Q: What does HSE06+D3(BJ) give for the H interstitial near the amorphous HfO₂/monolayer MoS₂ interface (0.4 Å into monolayer MoS₂ from interface 2, bonded to 1 O in charge state +1 and to 1 S in charge state -1) (remark: one site in one model; shallow levels aren't counted)?
A: The most stable charge state from VBM to CBM of ML MoS₂ is 1 e.

Q: What does TASK give for an O vacancy near the interface between amorphous Al₂O₃ and monolayer MoS₂, Al₂O₃ on top (5.3 Å from interface 2 in a-Al₂O₃, coordinated by 3 Al) (remark: one site in one model; shallow levels aren't counted; a nearby site is lower; a lower state of another sort isn't counted; a lower structure may be missing)?
A: The most stable charge state from VBM to CBM of ML MoS₂ is 2 e.